DFT (LDA) gives the neutral Ca_Sn defect in tetragonal intermetallic CaHfAg2Sn4 (space group P4/mmm, no. 123) (32 atoms/cell) a density of states within about 0.4 eV of the Fermi level of 0.427 states/eV per atom.
DFT (r2SCAN) gives the neutral V_Zr defect (6-fold site) in trigonal zirconium tantalum aluminum carbide (Zr3Ta3Al2C4) (space group P-3m1, no. 164) (36 atoms/cell) a density of states within about 0.4 eV of the Fermi level of 0.319 states/eV per atom.
DFT (r2SCAN) gives hexagonal molybdenum vanadium sulfide (MoVS4) (space group P-6m2, no. 187) a density of states within about 0.4 eV of the Fermi level of 0.157 states/eV per atom, a spin polarisation near the Fermi level of -36.37 % and a largest spin moment on one atom of 0.849 μB.
DFT-PBEsol predicts that the neutral v_V defect in C15 TaV2 (space group Fd-3m, no. 227) (24 atoms/cell) has a density of states within about 0.4 eV of the Fermi level of 1.055 states/eV per atom.
DFT (r2SCAN) predicts that the Hf_Zr defect in orthorhombic zirconium nitride (ZrN) (space group Immm, no. 71) (doped with 6.25% hafnium and biaxially strained by +3% in the (110) plane) has a density of states within about 0.4 eV of the Fermi level of 0.315 states/eV per atom.
DFT (r2SCAN) predicts that In substituting for Al (next to 6 Al and 6 Ti) in TiNbAlC (space group P-6m2) (under +0.5% of biaxial strain in the (0001) plane, 1 in 8) has a density of states within about 0.4 eV of the Fermi level of 0.325 states/eV per atom.
DFT-PBE gives the Pb_Si defect in hexagonal lanthanum copper silicide (LaCuSi) (space group P63/mmc, no. 194) (1 in every 8 substituted) a density of states within about 0.4 eV of the Fermi level of 0.593 states/eV per atom.
WC predicts that monoclinic vanadium niobium oxide (VNbO4) (space group P21/c, no. 14) has a density of states within about 0.4 eV of the Fermi level of 0.424 states/eV per atom, a spin polarisation near the Fermi level of 73.78 % and a largest spin moment on one atom of 1.604 μB.
GFN1-xTB (tight binding) predicts that a 2D slab of Nb4Se5S3 has a density of states within about 0.4 eV of the Fermi level of 1.015 states/eV per atom.
DFT-PBEsol gives Zn substituting for Si in Mo5B2Si (space group Fmmm) (1 in 4) a density of states within about 0.4 eV of the Fermi level of 0.588 states/eV per atom.
PBE+D3(BJ) predicts that hexagonal close-packed Al (remark: doubtful) has a density of states within about 0.4 eV of the Fermi level of 0.373 states/eV per atom.
r²SCAN+D3(BJ) predicts that the I_Se defect (site 2 of 3) in trigonal Pt2Se3Te (space group P3m1, no. 156) (16.7% I substitution) has a density of states within about 0.4 eV of the Fermi level of 0.367 states/eV per atom.
vdW-DF predicts that SnGeSe4 (space group P-3m1) (remark: doubtful) has a density of states within about 0.4 eV of the Fermi level of 0.201 states/eV per atom.
DFT (r2SCAN) gives Cl substituting for Se in a sheet of ZrSnS2Se2 (25% Cl) (remark: doubtful) a density of states within about 0.4 eV of the Fermi level of 0.178 states/eV per atom.
DFT-PBEsol gives the neutral Mo_Al defect (site 6 of 6) in orthorhombic intermetallic Ti2NbMoAl12 (space group Pmmm, no. 47) (32 atoms/cell) a density of states within about 0.4 eV of the Fermi level of 0.383 states/eV per atom.
DFT-PBEsol gives monoclinic intermetallic TaWMo2 (space group P2/m, no. 10) a density of states within about 0.4 eV of the Fermi level of 0.458 states/eV per atom, a shear modulus (Hill average) of 123.1 GPa, a Young's modulus (Hill average) of 321.4 GPa and a Poisson's ratio (Hill average) of 0.305.
DFT-PBE gives the Sn_In defect (next to 4 As) in trigonal In2GaAs2Sb (space group P3m1, no. 156) (25% Sn substitution) a density of states within about 0.4 eV of the Fermi level of 0.195 states/eV per atom.
SCAN gives C substituting for Si (next to 2 Ni, 4 Pd and 4 Si) in PdNiSi2 (space group Pmm2) (12.5% C) a density of states within about 0.4 eV of the Fermi level of 0.299 states/eV per atom.
DFT (LDA) predicts that orthorhombic Si5C (space group Imm2, no. 44) has a density of states within about 0.4 eV of the Fermi level of 0.083 states/eV per atom.
DFT (r2SCAN) predicts that HfTa2Nb3N6 (space group Pm) has a density of states within about 0.4 eV of the Fermi level of 0.261 states/eV per atom.
LAK predicts that the neutral Mg_La defect (18-fold site) in hexagonal intermetallic Mg17La2 (space group P63/mmc, no. 194) (38 atoms/cell) has a density of states within about 0.4 eV of the Fermi level of 0.385 states/eV per atom.
DFT (LDA) gives the Nb_Zr defect in orthorhombic hafnium zirconium nitride (HfZrN) (space group Pmn21, no. 31) (1 in every 8 substituted) a density of states within about 0.4 eV of the Fermi level of 0.474 states/eV per atom.
DFT-PBE gives WC-type NbN (space group P-6m2) (under +0.75% of biaxial strain in the (0001) plane) a density of states within about 0.4 eV of the Fermi level of 0.142 states/eV per atom.
PBE+D3(BJ) gives triclinic Sb4As3Br3 (space group P-1, no. 2) a density of states within about 0.4 eV of the Fermi level of 0.203 states/eV per atom.
DFT-PBEsol gives the neutral V_Pt defect (site 3 of 3) in monoclinic platinum nickel silicide (PtNiSi2) (space group Pm, no. 6) (24 atoms/cell) a density of states within about 0.4 eV of the Fermi level of 0.306 states/eV per atom.
DFT (LDA) predicts that monoclinic hafnium tantalum niobium nitride (HfTaNbN3) (space group Cm, no. 8) has a density of states within about 0.4 eV of the Fermi level of 0.321 states/eV per atom.
GFN1-xTB (tight binding) gives NbWS2Se2 (space group Pm) a density of states within about 0.4 eV of the Fermi level of 0.602 states/eV per atom.
SCAN predicts that PdTe2 (space group P-3m1) has a density of states within about 0.4 eV of the Fermi level of 0.462 states/eV per atom.
DFT (LDA) gives the neutral Pt_i defect in trigonal intermetallic PtCuAl3 (space group P3m1, no. 156) (30 atoms/cell) a density of states within about 0.4 eV of the Fermi level of 0.222 states/eV per atom.
optB88-vdW gives the P_Se defect (next to 1 Sn and 2 Ti) in monoclinic titanium tin selenide (TiSnSe4) (space group P2/m, no. 10) (1 in every 16 substituted) a density of states within about 0.4 eV of the Fermi level of 0.333 states/eV per atom.
GFN1-xTB (tight binding) predicts that the P_Ge defect (site 9 of 12) in rhombohedral Ge3C (space group R3m, no. 160) (8.33% P substitution) has a density of states within about 0.4 eV of the Fermi level of 0.183 states/eV per atom.
DFT (r2SCAN) gives the H_C defect in cubic Si4GeC3 (space group P-43m, no. 215) (16.7% H substitution) a density of states within about 0.4 eV of the Fermi level of 0.116 states/eV per atom.